According to HSE06, Mg on Al's site next to Si on Al's site in wurtzite AlN [P63mc] (charge +1, spin 1/2, about C1 symmetry) has a net spin on all the Al atoms of -0.01 electrons, a net spin on all the Mg atoms of 0.02 electrons, a net spin on all the N atoms of 0.98 electrons and a net spin on all the Si atoms of 0.00 electrons.
At the HSE06 level, the Ga-O pair (Ga_Al–O_i) in alpha-aluminum(III) oxide [R-3c] (+1 charge state, S = 1/2, symmetry close to C1) shows a net spin on all the Al atoms of 0.00 electrons, a net spin on all the Ga atoms of 0.00 electrons and a net spin on all the O atoms of 1.00 electrons.